According to DFT (r2SCAN), CrNiAs (Pnma) has an average Cr Bader charge of 0.94 e, an average Ni Bader charge of -0.08 e and an average As Bader charge of -0.86 e.
At the r²SCAN+U level, Ni<sub>3</sub>FeSn<sub>2</sub>(PO<sub>4</sub>)<sub>6</sub> (R3) shows an average Ni Bader charge of 1.50 e, an average Fe Bader charge of 2.03 e, an average Sn Bader charge of 2.68 e, an average P Bader charge of 3.89 e and an average O Bader charge of -1.47 e.
According to DFT (r2SCAN), Mg<sub>2</sub>CuAuSb<sub>2</sub> (Pm) has an average Mg Bader charge of 1.63 e, an average Cu Bader charge of -0.63 e, an average Au Bader charge of -1.44 e and an average Sb Bader charge of -0.59 e.
According to DFT (r2SCAN), YRu<sub>6</sub>P<sub>4</sub> (P-6m2) has an average Y Bader charge of 1.77 e, an average Ru Bader charge of -0.03 e and an average P Bader charge of -0.39 e.
At the DFT (r2SCAN) level, BaSr4Ca5 (P4/mmm) shows an average Ba Bader charge of 0.62 e, an average Sr Bader charge of 0.86 e and an average Ca Bader charge of -0.81 e.
According to DFT (r2SCAN), TlTiVO<sub>6</sub> (P4<sub>2</sub>nm) has an average Tl Bader charge of 1.72 e, an average Ti Bader charge of 2.36 e, an average V Bader charge of 2.40 e and an average O Bader charge of -1.08 e.
According to DFT (r2SCAN), Cu7Ag (P-1) has an average Cu Bader charge of 0.03 e and an average Ag Bader charge of -0.18 e.
According to DFT (r2SCAN), ScRhIrSi2 (No. 119) has an average Sc Bader charge of 1.67 e, an average Rh Bader charge of -1.06 e, an average Ir Bader charge of -1.91 e and an average Si Bader charge of 0.65 e.